First-principles data

| Crystal | System | Method | Remark | Result |
|---|---|---|---|---|
| amorphous indium gallium zinc oxide with an atomic ratio of In:Ga:Zn = 2:1:3 | O atom (bonded to 2 Ga and 2 Zn; 2.49 Å from the defect) at an O vacancy holding one H (charge +1; as H on metal; the missing O was bonded to 1 In, 1 Ga and 2 Zn; nearest metals Zn at 1.8 Å, Zn at 1.9 Å, In at 2.2 Å, Ga at 2.3 Å and Zn at 3.4 Å) | HSE06 on r2SCAN geometries | such values missed their lab check; a learned potential made the glass | oxygen-17 quadrupolar coupling C_Q 4.04 MHz |
| In-Ga-O in the amorphous phase (In:Ga at. ratio 1:2) | O atom (bonded to 1 In and 2 Ga; 3.48 Å from the defect) (the higher in coupling of 2 such) at an O vacancy (charge 0; the missing O was bonded to 3 Ga; nearest metals Ga at 1.6 Å, Ga at 2.0 Å, Ga at 2.1 Å, In at 3.3 Å and Ga at 3.4 Å) | LAK on r2SCAN geometries | such values missed their lab check; a learned potential made the glass; includes a lasting rearrangement of the glass | oxygen-17 quadrupolar coupling C_Q 3.90 MHz |
| amorphous InGaZnO4 quenched at 3 K/ps | O atom (bonded to 2 In, 1 Ga and 1 Zn; to 2 In and 1 Ga without the defect; 2.63 Å from the defect) at an O vacancy holding two H (charge 0; as two H on metals; the missing O was bonded to 2 In and 2 Zn; nearest metals In at 2.0 Å, Zn at 2.0 Å, Zn at 2.2 Å, In at 2.7 Å and Ga at 3.3 Å) | LAK on r2SCAN geometries | such values missed their lab check; a learned potential made the glass | oxygen-17 quadrupolar coupling C_Q 3.44 MHz |
| In-Zn-O in the amorphous phase (In:Zn at. ratio 5:1) | O atom (bonded to 3 In at 2.12 to 2.19 Å), pristine structure from quench run 3 | r2SCAN | such values missed their lab check; a learned potential made the glass | oxygen-17 quadrupolar coupling C_Q 5.23 MHz; asymmetry parameter η of the electric field gradient tensor 0.47 |
| amorphous indium gallium zinc oxide with an atomic ratio of In:Ga:Zn = 2:3:1 | O atom (bonded to 3 In and 1 Zn; to 2 In and 1 Zn without the defect; 3.21 Å from the defect) at an O vacancy (charge +2; the missing O was bonded to 2 In and 2 Zn; nearest metals In at 1.8 Å, Zn at 2.0 Å, Zn at 2.3 Å, In at 3.0 Å and Ga at 3.3 Å) | HSE06 on r2SCAN geometries | such values missed their lab check; a learned potential made the glass | oxygen-17 quadrupolar coupling C_Q 1.77 MHz |
| amorphous In-Ga-Zn oxide (In:Ga:Zn = 1:1:4) | O atom (bonded to 1 In and 3 Zn; 3.42 Å from the defect) at interstitial H (charge -1; as a hydroxyl; nearest metals Zn at 2.5 Å, Zn at 2.5 Å, In at 2.7 Å, Zn at 2.7 Å and Zn at 2.8 Å) | LAK on r2SCAN geometries | such values missed their lab check; a learned potential made the glass; metals trap two of the electrons, and in HSE06 such forms are almost never as stable as charge +1; includes a lasting rearrangement of the glass | oxygen-17 quadrupolar coupling C_Q -1.39 MHz |
| Ga-Zn-O in the amorphous phase (Ga:Zn at. ratio 1:5) | O atom (neighbours Zn at 1.97 Å (which has 4 O), Zn at 2.00 Å (3 O), Zn at 2.06 Å (4 O), Zn at 2.16 Å (4 O); 1.76 Å from the defect) at an O vacancy holding one H (charge -1; as H on metal; the missing O was bonded to 1 Ga and 3 Zn; nearest metals Ga at 1.7 Å, Zn at 1.8 Å, Zn at 2.3 Å, Zn at 2.6 Å and Zn at 3.1 Å) | LAK on r2SCAN geometries | such values missed their lab check; a learned potential made the glass; it may ionize in a larger cell; metals trap two of the electrons, and in HSE06 such forms are almost never as stable as charge +1; the sign means little, as η is near 1 | oxygen-17 quadrupolar coupling C_Q 1.43 MHz; asymmetry parameter η of the electric field gradient tensor 0.94 |
| amorphous In-Ga oxide (In:Ga = 1:1) | O atom (bonded to 3 In and 1 Ga; 2.78 Å from the defect) at an O vacancy with one H 2.1 Å away (charge -1; as H on metal; the missing O was bonded to 2 In and 1 Ga; the metals nearest to the vacant site are Ga at 1.6 Å, In at 2.0 Å, In at 2.2 Å, In at 3.7 Å and Ga at 3.7 Å) | LAK on r2SCAN geometries | such values missed their lab check; a learned potential made the glass; it may ionize in a larger cell; metals trap two of the electrons, and in HSE06 such forms are almost never as stable as charge +1; the sign means little, as η is near 1 | oxygen-17 quadrupolar coupling C_Q -2.50 MHz |
| In-Ga-O in the amorphous phase (In:Ga at. ratio 1:5) | O atom (bonded to 2 In and 1 Ga; 3.18 Å from the defect) at an O vacancy holding one H (charge +1; as H on metal; the missing O was bonded to 1 In and 2 Ga; nearest metals Ga at 2.0 Å, In at 2.1 Å, Ga at 3.0 Å, Ga at 3.1 Å and Ga at 3.6 Å) | LAK on r2SCAN geometries | such values missed their lab check; a learned potential made the glass | oxygen-17 quadrupolar coupling C_Q -3.63 MHz |
| Ga-Zn-O in the amorphous phase (Ga:Zn at. ratio 2:1) | O atom (bonded to 2 Ga and 2 Zn; 2.91 Å from the defect) (the lower in coupling of 2 such) at an O vacancy holding one H (charge +1; as H on metal; the missing O was bonded to 3 Ga; nearest metals Ga at 1.6 Å, Ga at 2.7 Å, Ga at 3.2 Å, Ga at 3.4 Å and Zn at 3.4 Å) | r2SCAN | such values missed their lab check; a learned potential made the glass | oxygen-17 quadrupolar coupling C_Q -3.96 MHz; asymmetry parameter η of the electric field gradient tensor 0.86 |
| amorphous indium gallium zinc oxide with an atomic ratio of In:Ga:Zn = 3:2:1 | O atom (bonded to 2 In and 2 Zn; 3.90 Å from the defect) at interstitial H (charge +1; as a hydroxyl; nearest metals Zn at 2.4 Å, Ga at 2.5 Å, Zn at 2.5 Å, In at 2.9 Å and In at 3.1 Å) | r2SCAN | such values missed their lab check; a learned potential made the glass | oxygen-17 quadrupolar coupling C_Q 2.50 MHz; asymmetry parameter η of the electric field gradient tensor 0.40 |
| In-Zn-O in the amorphous phase (In:Zn at. ratio 2:1) | O atom (bonded to 3 In; 2.47 Å from the defect) at an O vacancy holding one H (charge -1; as H on metal; the missing O was bonded to 4 In; nearest metals In at 1.7 Å, In at 2.4 Å, In at 2.5 Å, In at 2.5 Å and Zn at 2.8 Å) | HSE06 on r2SCAN geometries | such values missed their lab check; a learned potential made the glass; it may ionize in a larger cell; metals trap two of the electrons, and in HSE06 such forms are almost never as stable as charge +1; includes a lasting rearrangement of the glass | oxygen-17 quadrupolar coupling C_Q 4.81 MHz |
| amorphous In-Ga-Zn oxide (In:Ga:Zn = 1:2:1) | O atom (bonded to 2 Ga and 1 Zn; 2.77 Å from the defect) at an O vacancy holding two H (charge 0; as two H on metals; the missing O was bonded to 1 In, 1 Ga and 1 Zn; nearest metals Zn at 1.8 Å, Ga at 2.1 Å, In at 2.6 Å, Ga at 3.1 Å and Ga at 3.2 Å) | LAK on r2SCAN geometries | such values missed their lab check; a learned potential made the glass | oxygen-17 quadrupolar coupling C_Q 4.87 MHz |
| amorphous indium gallium zinc oxide with an atomic ratio of In:Ga:Zn = 4:1:1 | O atom (bonded to 2 In, 1 Ga and 1 Zn; 2.81 Å from the defect) at interstitial H (charge -1; as H on metal; nearest metals Zn at 1.6 Å, In at 2.4 Å, Ga at 2.9 Å, In at 3.0 Å and In at 3.0 Å) | r2SCAN | such values missed their lab check; a learned potential made the glass; usually not the lowest form at this charge; the sign means little, as η is near 1 | oxygen-17 quadrupolar coupling C_Q 2.72 MHz; asymmetry parameter η of the electric field gradient tensor 0.94 |
| amorphous indium gallium zinc oxide with an atomic ratio of In:Ga:Zn = 1:4:1 | O atom (bonded to 2 Ga and 1 Zn; 3.19 Å from the defect) at an O vacancy holding one H (charge -1; as H on metal; the missing O was bonded to 3 Ga and 1 Zn; nearest metals Ga at 1.5 Å, Ga at 1.8 Å, Zn at 2.2 Å, Ga at 2.4 Å and Zn at 3.4 Å) | LAK on r2SCAN geometries | such values missed their lab check; a learned potential made the glass; it may ionize in a larger cell; metals trap two of the electrons, and in HSE06 such forms are almost never as stable as charge +1 | oxygen-17 quadrupolar coupling C_Q 3.77 MHz |
| Ga-Zn-O in the amorphous phase (Ga:Zn at. ratio 1:1) | O atom (bonded to 2 Ga and 1 Zn at 1.80 to 2.02 Å), pristine structure from quench run 6 | HSE06 on r2SCAN geometries | such values missed their lab check; a learned potential made the glass; the sign means little, as η is near 1 | oxygen-17 quadrupolar coupling C_Q 4.47 MHz |
| amorphous indium gallium zinc oxide with an atomic ratio of In:Ga:Zn = 1:3:6 | O atom (bonded to 2 Ga and 1 Zn; 3.76 Å from the defect) at interstitial H (charge -1; as a hydroxyl; nearest metals Zn at 2.4 Å, Ga at 2.4 Å, Zn at 2.5 Å, Zn at 2.6 Å and Ga at 2.6 Å) | LAK on r2SCAN geometries | such values missed their lab check; a learned potential made the glass; metals trap two of the electrons, and in HSE06 such forms are almost never as stable as charge +1; includes a lasting rearrangement of the glass | oxygen-17 quadrupolar coupling C_Q 5.63 MHz |
| amorphous In-Zn oxide (In:Zn = 1:5) | O atom (bonded to 4 Zn; 3.58 Å from the defect) at an O vacancy holding one H (charge -1; as H on metal; the missing O was bonded to 4 Zn; nearest metals Zn at 1.7 Å, Zn at 1.8 Å, Zn at 1.9 Å, Zn at 2.1 Å and Zn at 3.2 Å) | r2SCAN | such values missed their lab check; a learned potential made the glass; it may ionize in a larger cell; metals trap two of the electrons, and in HSE06 such forms are almost never as stable as charge +1 | oxygen-17 quadrupolar coupling C_Q -1.83 MHz; asymmetry parameter η of the electric field gradient tensor 0.42 |
| In-Ga-O in the amorphous phase (In:Ga at. ratio 2:1) | O atom (bonded to 2 In and 1 Ga at 1.92 to 2.17 Å), pristine structure from quench run 7 | r2SCAN | such values missed their lab check; a learned potential made the glass | oxygen-17 quadrupolar coupling C_Q 4.48 MHz; asymmetry parameter η of the electric field gradient tensor 0.60 |
| Ga2O3 in the amorphous state | O atom (bonded to 3 Ga at 1.85 to 1.88 Å) (the lower in coupling of 2 such), pristine structure from quench run 8 | HSE06 on r2SCAN geometries | such values missed their lab check; a learned potential made the glass | oxygen-17 quadrupolar coupling C_Q 5.10 MHz |
| amorphous indium gallium zinc oxide with an atomic ratio of In:Ga:Zn = 3:1:1 | O atom (bonded to 3 In and 1 Zn; 3.37 Å from the defect) at an O vacancy (charge +2; the missing O was bonded to 3 In and 1 Zn; nearest metals Zn at 2.1 Å, In at 2.3 Å, In at 2.4 Å, In at 2.6 Å and Ga at 3.8 Å) | HSE06 on r2SCAN geometries | such values missed their lab check; a learned potential made the glass | oxygen-17 quadrupolar coupling C_Q -2.26 MHz |
| In-Zn-O in the amorphous phase (In:Zn at. ratio 1:2) | O atom (bonded to 1 In and 4 Zn; 3.98 Å from the defect) at interstitial H (charge -1; as a hydroxyl; nearest metals Zn at 2.2 Å, Zn at 2.5 Å, Zn at 2.6 Å, In at 2.8 Å and In at 2.9 Å) | HSE06 on r2SCAN geometries | such values missed their lab check; a learned potential made the glass; it may ionize in a larger cell; metals trap two of the electrons, and in HSE06 such forms are almost never as stable as charge +1 | oxygen-17 quadrupolar coupling C_Q 1.31 MHz |
| amorphous In-Ga-Zn oxide (In:Ga:Zn = 4:2:3) | O atom (bonded to 3 In and 1 Zn; 2.85 Å from the defect) at an O vacancy holding one H (charge -1; as H on metal; the missing O was bonded to 1 In, 1 Ga and 1 Zn; nearest metals Ga at 1.8 Å, Zn at 2.5 Å, In at 2.6 Å, Zn at 3.0 Å and In at 3.5 Å) | LAK on r2SCAN geometries | such values missed their lab check; a learned potential made the glass; it may ionize in a larger cell; metals trap two of the electrons, and in HSE06 such forms are almost never as stable as charge +1 | oxygen-17 quadrupolar coupling C_Q -1.91 MHz |
| amorphous indium gallium zinc oxide with an atomic ratio of In:Ga:Zn = 3:1:2 | O atom (of a hydroxyl; neighbours Zn at 1.89 Å (which has 4 O), Zn at 1.97 Å (5 O); H at 0.968 Å; 0.97 Å from the defect) at interstitial H (charge -1; as a hydroxyl; nearest metals Zn at 2.4 Å, Zn at 2.5 Å, Ga at 2.9 Å, Ga at 3.2 Å and In at 3.3 Å) | HSE06 on r2SCAN geometries | such values missed their lab check; a learned potential made the glass; it may ionize in a larger cell; metals trap two of the electrons, and in HSE06 such forms are almost never as stable as charge +1; includes a lasting rearrangement of the glass; the sign means little, as η is near 1 | oxygen-17 quadrupolar coupling C_Q 6.98 MHz; asymmetry parameter η of the electric field gradient tensor 0.93 |
| amorphous Ga-Zn oxide (Ga:Zn = 5:1) | O atom (bonded to 3 Ga; 3.53 Å from the defect) (the lower in coupling of 2 such) at interstitial H (charge -1; as a hydroxyl; nearest metals Ga at 2.4 Å, Ga at 2.6 Å, Ga at 2.7 Å, Zn at 3.0 Å and Ga at 3.2 Å) | r2SCAN | such values missed their lab check; a learned potential made the glass; metals trap two of the electrons | oxygen-17 quadrupolar coupling C_Q 4.87 MHz; asymmetry parameter η of the electric field gradient tensor 0.55 |
| amorphous indium gallium zinc oxide with an atomic ratio of In:Ga:Zn = 5:1:6 | O atom (bonded to 3 In and 1 Zn at 2.04 to 2.31 Å), pristine structure from quench run 6 | r2SCAN | such values missed their lab check; a learned potential made the glass | oxygen-17 quadrupolar coupling C_Q 2.83 MHz; asymmetry parameter η of the electric field gradient tensor 0.20 |
| amorphous In-Ga-Zn oxide (In:Ga:Zn = 1:3:2) | O atom (bonded to 2 Ga and 1 Zn; 3.50 Å from the defect) at interstitial H (charge -1; as H on metal; nearest metals In at 1.8 Å, In at 2.3 Å, Ga at 2.4 Å, Ga at 2.7 Å and Ga at 3.1 Å) | HSE06 on r2SCAN geometries | such values missed their lab check; a learned potential made the glass; usually not the lowest form at this charge; includes a lasting rearrangement of the glass | oxygen-17 quadrupolar coupling C_Q 5.21 MHz |
| In-Zn-O in the amorphous phase (In:Zn at. ratio 1:3) | O atom (bonded to 3 Zn; to 4 Zn without the defect; 3.51 Å from the defect) at interstitial H (charge +1; as a hydroxyl; nearest metals Zn at 2.3 Å, Zn at 2.4 Å, In at 2.7 Å, Zn at 2.9 Å and Zn at 3.2 Å) | LAK on r2SCAN geometries | such values missed their lab check; a learned potential made the glass; includes a lasting rearrangement of the glass | oxygen-17 quadrupolar coupling C_Q 3.75 MHz |